Formula & Space group & Case & Functional & Remark & Theoretical E$_{gap}$ [eV] \\
\hline
SrPb2O2I2 & C2/m & +1% biaxial strain in the (001) plane & GLLB-SC & - & 4.27 \\
MgCd2Hg2Te5 & R3m & - & LC-ωPBE & doubtful: differences from other cells or methods may come from unequal k-meshes, smearings or other settings & 6.85 \\